Simulation summary

- tetragonal Ag₂GaScSe₄ in I-4: r²SCAN theoretical direct band gap 1.910 eV
- tetragonal GaInNa₂Se₄ in I-4, pressure: 0.5 GPa: r²SCAN theoretical direct band gap 2.166 eV
- rhombohedral HgMgS₄Zn₂ in R3m, biaxial ε∥ = +2.4%, (0001) plane: LDA theoretical direct band gap 0.780 eV
- tetragonal Ba₂ORbSb in P4/mmm: r²SCAN theoretical direct band gap 0.487 eV